DFT results

We ran HSE on Ca1 Ga2 Mg2 N4 (space group P4_2/m, #84) and found that its calculated least direct gap is 2.70 eV, its density is 4.22 g/cm³ and its energy above competing phases is 12 meV/atom.
When In3AsSe6 (space group P-1) is calculated with AMSET without the carriers' screening of phonons (r²SCAN's bands fitted to HSE06's, with spin-orbit coupling), the share of polar phonons in the pure crystal's scattering of electrons at 600 K is 98 %, the ratio of the best axis's peak power factor with electrons at 600 K by AMSET to the worst axis's at that doping is 2.5, the peak power factor with electrons at 600 K by AMSET along the best axis is 10.2 μW/(cm K²), the conductivity with 10¹⁹ electrons per cm³ at 600 K by AMSET is 48 S/cm and the mobility with 10¹⁹ electrons per cm³ at 600 K by AMSET is 30 cm²/(V s).
We ran Meep, on r²SCAN on Ca3 Ge4 Rh4 (space group I-43m, #217) and found that its wire-grid extinction ratio at 365 nm is 18.6 dB and its wire-grid transmittance at 365 nm is 64 %.
When Sc4Zn (space group I4/mmm) is calculated with GGA-PBEsol, the magnetic moment is 0.00 μB/atom.
We ran r²SCAN+U on Cr1 O8 P2 Sr1 Zn1 (space group P-1, #2) and found that its largest atomic moment is 3.07 μB, its magnetisation is 0.00 T and its lead of parallel spins over the best other order is -46 meV per magnetic atom.
When BaZnO2 (space group P3121) is calculated with B3LYP, the formation energy is -2.26 eV/atom.
When the (001) surface of dimorphite (tetraarsenic trisulfide) (space group Pnma, #62) is calculated with r²SCAN+rVV10, the surface energy is 0.19 J/m2.
We ran r²SCAN+U on Mg1 Ni1 O6 Si2 (space group C2/c, #15) and found that its volume is 10.0 Å³/atom.
We ran PBEsol, for the best-conducting or the mean polarisation on Hg5 Pb1 (space group Pmmn, #59) (wavelength: 532, thickness: 10) and found that its energy of the lowest plasmon for the best-conducting or the mean polarisation is 9.06 eV.
When Er4GaS2 (space group Cmcm) is calculated with r²SCAN, the volume is 22.9 Å³/atom.
When Ba1 Cu2 O2 (space group I4_1/amd, #141) is calculated with full matrix elements in PBEsol, on HSE06's bands, the electron mobility from full matrix elements is 59 cm²/(V s) and the hole mobility from full matrix elements is 6 cm²/(V s).
We ran G0W0@r²SCAN on Ta2V3Ge (space group P63/mmc) and found that its lifetime of electrons at 2 eV by G0W0 is 7.1 fs, its inelastic mean free path of electrons at 2 eV by G0W0 is 1.5 nm, its inelastic mean free path of electrons at 5 eV by G0W0 is 0.4 nm, its lifetime of holes at 2 eV by G0W0 is 3.0 fs and its inelastic mean free path of holes at 2 eV by G0W0 is 0.6 nm.
We ran r²SCAN+rVV10 on monoclinic MnSb2S4 and found that its largest atomic moment is 4.31 μB, its magnetisation is 0.00 T and its lead of parallel spins over the best other order is -15 meV per magnetic atom.
We ran HSE on As1 In1 Te3 (space group P2_1/m, #11) and found that its formation energy is -0.17 eV/atom.
We ran HSE on As4 Se8 Si1 (space group C2, #5) and found that its calculated least direct gap is 2.57 eV.
When Ga1 Hf2 (space group I4/mcm, #140) is calculated with r²SCAN, the magnetic moment is 0.00 μB/atom.